Simulation summary

With PET-OMAD-S (machine-learned potential), we obtain for Sr2CaAg3 [P-3m1] a bulk modulus of 34 GPa.
Calculations on ThPbI5Br [Cc] with DFT (r2SCAN) yield a mean distance from I to its 2 nearest neighbours of 3.156 Å and a mean distance from Br to its 2 nearest neighbours of 2.995 Å.
Calculations on the point defect Ir_{Pt} (next to 6 Pt and 6 Rh) in monoclinic Rh5Pt7 [C2/m, #12] (1-in-21 replacement) with DFT (PBEsol) yield a substitution energy of 0.07 eV.
With DFT (PBEsol), we obtain for the (100) face of monoclinic Cr5Mn [C2/m, #12] (12.6 Å thick) (remark: doubtful) a density of states within about 0.2 eV of the Fermi level of 0.945 states/eV per atom, a spin polarisation near the Fermi level of 13.36 % and a largest spin moment on one atom of 2.294 μB.
With r2SCAN+D3(BJ), we obtain for monoclinic Hf4SnS10 [C2/m, #12] a formation energy of -1.61 eV per atom.
Calculations on tetragonal Sr8Mg4In12Al15Cd [I-4m2, #119] with BLYP yield a density of states within about 0.4 eV of the Fermi level of 0.290 states/eV per atom.
With HISS, we obtain for orthorhombic Mg2RhNiSb2 [Ibam, #72] a density of states within about 0.4 eV of the Fermi level of 0.333 states/eV per atom.
Calculations on the (11-20) face of rhombohedral Be6NiZn [R-3m, #166] (9.2 Å thick) with PET-OMat-S (machine-learned potential) yield a surface energy of 1.50 J/m².
With PBEsol+U, we obtain for hexagonal CsSmS2 [P6_3/mmc, #194] a density of states within about 0.4 eV of the Fermi level of 0.922 states/eV per atom, a spin polarisation near the Fermi level of 59.19 % and a largest spin moment on one atom of 5.241 μB.
With DFT (LDA), we obtain for the point defect Zn_{Ga} (site 4 of 4) in trigonal Ga4Al2P3Sb3 [P3m1, #156] (1-in-12 replacement) (remark: doubtful) a net spin moment of the cell of 0.000 μB and a largest spin moment on one atom of 0.000 μB.
With HSE03, we obtain for the (110) face of orthorhombic AlVO4 [Cmcm, #63] (9.1 Å thick) an electron affinity of 6.17 eV.
With hybrid DFT (HSE06), we obtain for the point defect Te_{As} (next to 1 Ga and 3 In) in monoclinic In2GaAlAs4 [Pm, #6] (1-in-16 replacement) a substitution energy of 0.94 eV.
Calculations on tetragonal AuAgIn4 [P4/mmm, #123] with DFT (PBEsol) yield a formation energy of -0.14 eV per atom.
Calculations on the (110) face of tetragonal V2Sn [I4/mmm, #139] (9.1 Å thick) with DFT (PBEsol) yield a work function of 4.53 eV.
Calculations on cubic Ba4Fe3PbO12 [Im-3m, #229] with N12 (remark: doubtful) yield a spin polarisation near the Fermi level of -48.82 %.
Calculations on cubic TiNb3Co8Al4 [Pm-3m, #221] with MACE-MPA-0 (machine-learned potential) yield a shear modulus (Hill average) of 72.97 GPa, a Young's modulus (Hill average) of 196.2 GPa, a highest zone-centre vibration of the computed cell of 344.4 cm⁻¹, an energy of mixing from TiCo2Al and NbCo2Al in the Fm-3m structure of -4.021 meV/atom, a Poisson's ratio (Hill average) of 0.345 and a longitudinal speed of sound in a polycrystal of 6.485 km/s.
With hybrid DFT (HSE06), we obtain for the point defect Cl_{Te} (site 1 of 2) in monoclinic Cd7S2Se3Te2 [Cm, #8] (1-in-6 replacement) (remark: doubtful: it includes the strain energy of another functional's geometry) a substitution energy of 0.23 eV.
Calculations on orthorhombic AgCu6 [Immm, #71] with PET-OMat-S (machine-learned potential) yield a bulk modulus of 130 GPa.
With DFT (r2SCAN), we obtain for the point defect Zr_{Sc} (site 1 of 3) in orthorhombic MgSc3Pt2 [Pmc2_1, #26] (1-in-12 replacement) a substitution energy of 0.36 eV.
With hybrid DFT (HSE06), we obtain for MoNi2Si3 [Pmc21] a computed band gap of 0.00 eV.
Calculations on the neutral point defect Cd_{Te} (site 6 of 6) in monoclinic Cd8SSeTe6 [Cm, #8] (vs. pure elements, 32 atoms/cell) with DFT (LDA) (remark: doubtful: it includes the strain energy of another functional's geometry) yield a formation energy of 2.83 eV.
Calculations on a neutral N vacancy in Ti4AuInN2 [P-6m2] (32-atom cell, from the pure elements) with DFT (r2SCAN) yield a formation energy of 4.75 eV.
Calculations on the (100) surface of Gd2S3-type Sc2O3 [Pnma] (11.2 Å film) with DFT (LDA) yield a computed band gap of 2.54 eV. Measurements on bulk Sc2O3 (cubic, Ia-3) find a band gap of 6.0 eV.
Calculations on Mo2RhCo5 [Amm2] with DFT (r2SCAN) (remark: doubtful: the average over energy may be far from the value at the Fermi level itself, and can even change the other way) yield a density of states within about 0.4 eV of the Fermi level of 0.710 states/eV per atom and a spin polarisation near the Fermi level of 0.99 %.
With DFT (r2SCAN), we obtain for Bi substituting for Sb in Ba2SrSb2 [P-3m1] (1 in 12) a substitution energy of 0.31 eV.
With DFT (PBEsol), we obtain for tetragonal LiZnCdGaSe4 [I-4, #82] a bulk modulus of 48 GPa.
Calculations on the (001) surface of LiScF4 [I41/a] (12.5 Å film) with DFT (LDA) yield an ionization energy of 9.36 eV.
With DFT (r2SCAN), we obtain for the point defect Y_{Ba} in hexagonal LiBaAs [P-6m2, #187] (1-in-8 replacement) a net spin moment of the cell of 1 μB and a largest spin moment on one atom of 0.082 μB.
With r2SCAN+rVV10, we obtain for the neutral point defect V_{Rh} in rhombohedral CdRhF6 [R-3, #148] (supercell of 32 atoms) a net spin moment of the cell of 7 μB and a largest spin moment on one atom of 0.869 μB.
With DFT (LDA), we obtain for Sr4Mg4Ga3Sn [Pm] (remark: doubtful: it includes the strain energy of another functional's geometry) an energy of mixing from SrMgSn and SrMgGa in the Pnma structure of 5.326 meV/atom.
Calculations on the (110) surface of Al2SiTe [I-42d] (18.9 Å film) with hybrid DFT (HSE06) yield a surface energy of 0.71 J/m².
With DFT (PBEsol), we obtain for the (11-20) face of rhombohedral TiIr2RhAl4 [R-3m, #166] (10.7 Å thick) (remark: not the ground state) a magnetic moment of 0.05 μB per atom.